Crystal & Symmetry & Case & Functional & Remark & Result \\
\hline
B20 NiSi & P213 & Be substituting for Ni, 1 in 16 & DFT (PBEsol) & - & near-Fermi-level density of states (DOS, window half-width ≈ 0.4 eV) 0.391 states/eV per atom \\
Pt₄GeSi & No. 123 & substitutional Sn on the Ge site, substituted fraction x = 1/4 & DFT (PBEsol) & - & near-Fermi-level density of states (DOS, window half-width ≈ 0.4 eV) 0.275 states/eV per atom \\
NbWMn₄ & No. 216 & - & HSE06 hybrid DFT & - & near-Fermi-level density of states (DOS, window half-width ≈ 0.4 eV) 0.582 states/eV per atom; spin polarisation near the Fermi level 48.03 %; maximum atom-resolved spin moment 3.902 μB \\
Y3SnTe2 & C2/c & I substituting for Te (site 2 of 2), 1 in 12 & GAM & - & near-Fermi-level density of states (DOS, window half-width ≈ 0.4 eV) 0.372 states/eV per atom \\
TiMo₅N₆ & No. 139 & - & r2SCAN meta-GGA & - & near-Fermi-level density of states (DOS, window half-width ≈ 0.4 eV) 0.314 states/eV per atom; alloy formation enthalpy from the Pm3̄m parent compounds MoN and TiN -37.66 meV atom⁻¹ \\
Y₂Pt₃Cu & No. 194 & - & r2SCAN meta-GGA & - & near-Fermi-level density of states (DOS, window half-width ≈ 0.4 eV) 0.398 states/eV per atom \\
BaOs₄Sb₁₂ skutterudite & - & - & SCAN+rVV10 & - & near-Fermi-level density of states (DOS, window half-width ≈ 0.4 eV) 0.699 states/eV per atom \\
Ba₃RuSb₂O₆ & No. 164 & - & OFR2 & - & near-Fermi-level density of states (DOS, window half-width ≈ 0.4 eV) 0.351 states/eV per atom \\
Hf₂Zr₃Se₄Te₆ & No. 8 & - & rev-vdW-DF2 & - & near-Fermi-level density of states (DOS, window half-width ≈ 0.4 eV) 0.261 states/eV per atom \\
Sc₃ZnO & No. 221 & substitutional F on the O site, substituted fraction x = 1/7 & r2SCAN meta-GGA & - & near-Fermi-level density of states (DOS, window half-width ≈ 0.4 eV) 0.466 states/eV per atom \\
Hf3PTe3 & P21/m & neutral Te interstitial, 28-atom cell & r2SCAN meta-GGA & - & near-Fermi-level density of states (DOS, window half-width ≈ 0.4 eV) 0.347 states/eV per atom \\
Ba₂AuIn₄Ge₃ & No. 115 & - & DFT-LDA & - & near-Fermi-level density of states (DOS, window half-width ≈ 0.4 eV) 0.408 states/eV per atom \\
GeSiCSn & Pmc21 & Bi substituting for Sn, 1 in 8 & DFT (PBEsol) & - & near-Fermi-level density of states (DOS, window half-width ≈ 0.4 eV) 0.135 states/eV per atom \\
W₂Mo₈AlNi & No. 2 & - & HSE06 hybrid DFT & - & near-Fermi-level density of states (DOS, window half-width ≈ 0.4 eV) 0.565 states/eV per atom \\
TiNi₄Cu & No. 216 & - & WC & - & near-Fermi-level density of states (DOS, window half-width ≈ 0.4 eV) 0.744 states/eV per atom \\
Zr₃VC₂ & No. 194 & - & HSE06 hybrid DFT & not the ground state & near-Fermi-level density of states (DOS, window half-width ≈ 0.4 eV) 0.434 states/eV per atom; spin polarisation near the Fermi level -13.96 %; maximum atom-resolved spin moment 2.210 μB \\
Hf2CoGe2 & Cmmm & Ir substituting for Co, 1 in 6 & HSE06 hybrid DFT & - & near-Fermi-level density of states (DOS, window half-width ≈ 0.4 eV) 0.324 states/eV per atom \\
Mo₂GaC MAX phase & No. 194 & substitutional Hf on the Mo site, substituted fraction x = 1/16 & r2SCAN meta-GGA & - & near-Fermi-level density of states (DOS, window half-width ≈ 0.4 eV) 0.555 states/eV per atom \\
K2TaRuO6 & Fm-3m & Ti substituting for Ta, 1 in 4 & r2SCAN meta-GGA & not the ground state; doubtful: the cells may be in different spin or electronic states, so their differences needn't come from the stated change & near-Fermi-level density of states (DOS, window half-width ≈ 0.4 eV) 0.300 states/eV per atom; spin polarisation near the Fermi level 29.03 %; total magnetic moment per cell 7.499 μB; maximum atom-resolved spin moment 1.537 μB \\
SnGe & No. 160 & neutral Sn-site vacancy (site 4 of 7), 42-atom simulation cell & rev-vdW-DF2 & - & near-Fermi-level density of states (DOS, window half-width ≈ 0.4 eV) 0.224 states/eV per atom \\
Sr₂CaPt₄Ga₃ & No. 21 & substitutional Ni on the Pt site (site 3 of 3), substituted fraction x = 1/12 & r2SCAN meta-GGA & - & near-Fermi-level density of states (DOS, window half-width ≈ 0.4 eV) 0.474 states/eV per atom \\
LaCu2AsP & Cmcm & - & r2SCAN meta-GGA & - & near-Fermi-level density of states (DOS, window half-width ≈ 0.4 eV) 0.355 states/eV per atom; alloy formation enthalpy from the I4/mmm parent compounds LaCu₂P₂ and LaCu₂As₂ 0.968 meV atom⁻¹ \\
TaNb₅C₆ & No. 155 & - & r2SCAN meta-GGA & - & near-Fermi-level density of states (DOS, window half-width ≈ 0.4 eV) 0.408 states/eV per atom \\
Ca₂ScAg₃ & No. 123 & substitutional Pd on the Ag site (13-fold site), Pd doping level: 16.7% & r2SCAN meta-GGA & doubtful: the k-mesh, or the interpolation on it, may be too coarse & near-Fermi-level density of states (DOS, window half-width ≈ 0.4 eV) 0.627 states/eV per atom \\